Simulation summary

Hg2CdS3 (Cc), (010) surface, ending in HgCdS2 over HgCdS2, from the bulk band edges by r²SCAN+rVV10 -> ionization potential 6.00 eV
ZnIn2TeSe3 (P1), (001) surface, ending in half a plane of In over 2 Se, from the bulk band edges by DFT-HSE06 -> ionization potential 6.02 eV
HfSiO4 (I4_1/amd, #141), yttrium-fluorine pair (Y_Hf–F_O) by DFT-HSE06 (remark: the host may rearrange around F_O–Y_Hf(-2); the host may rearrange around F_O(-1)) -> association energy (n-type limit, EF = Ec, positive means attraction) -0.11 eV
Sr2MgTeO6 (C2/m), (20-1) surface, ending in half a plane of Mg over SrO2 by DFT-r2SCAN -> specific surface energy 1.40 J/m²
tetragonal AgGaS2, vacancy on the silver sublattice, in the growth limit that most favours this defect by r²SCAN with HSE06 band edges -> midgap formation energy 0.01 eV
CuIn3P2Te2 (P-4m2, #115) by r²SCAN+rVV10 -> enthalpy of formation -0.33 eV per atom
Mg5Rh4Au (P4/mmm, #123), (001) surface plane, a half layer of Au termination above Mg by DFT-r2SCAN -> tensile surface stress τ averaged over in-plane directions 1.2 N/m
BaAuAs (P6_3/mmc, #194), (10-12) surface plane, AuAs termination above 2 Ba by r²SCAN+rVV10 -> outward relaxation of surface Au atoms relative to the slab center -0.28 angstrom, outward relaxation of surface As atoms relative to the slab center -0.12 angstrom
YbNi4Cd (F-43m, #216), (110) surface plane, 2 Ni termination above YbNi2Cd by DFT-r2SCAN -> vacuum work function 4.04 eV
Bi2CuSbO6 (P2_1/c, #14), magnesium substituting for copper by r²SCAN with HSE06 band edges -> transition level ε(+1/-1) measured from the VBM 1.92 eV, transition level ε(+1/-1) measured down from the CBM 0.96 eV
BaTe2O6 (Cmcm, #63), vacancy on the oxygen sublattice, 16h site at (0.24, 0.11, 0.04) by r²SCAN with HSE06 band edges (remark: further charges may be stable) -> ZPL (h⁺ capture at q = +1) 1.69 eV, relaxation energy E_rel (hole capture, initial charge +1) 1.46 eV, ⟨ħω⟩ (h⁺ capture, initial q = +1) 46 meV, Huang–Rhys factor (lower bound) for hole capture in the +1 charge state 31.9, classical nonradiative hole-trapping barrier (defect charge +1 before capture) 0.01 eV
CaAl2Si2-type BaMg2As2 (P-3m1), Cr on Mg's site, in the growth that favours it most by r²SCAN+rVV10 with HSE06 band edges -> midgap formation energy 0.81 eV
CaMg5As4 (P-3m1, #164), (10-10) surface plane, a half layer of CaMg termination above Mg2As2, from the bulk band edges by DFT-HSE06 -> ionization potential 3.58 eV
Y4Ni3Al (Pmm2, #25), (001) surface plane, Y termination above Al by DFT-r2SCAN -> vacuum work function 3.27 eV
rhombohedral BiI3 (R-3), Sn on Bi's site, in equilibrium with the phases into which the crystal would decompose by r²SCAN+rVV10 with HSE06 band edges -> formation energy (charge +1, Fermi level at VBM) -0.26 eV, formation energy (charge 0, Fermi level at VBM) 0.63 eV, formation energy (charge -1, Fermi level at VBM) 1.99 eV
BaMg2P2 (I4/mmm), (103) surface, ending in Mg over P, from the bulk band edges by DFT-HSE06 -> conduction band minimum below the vacuum level 2.78 eV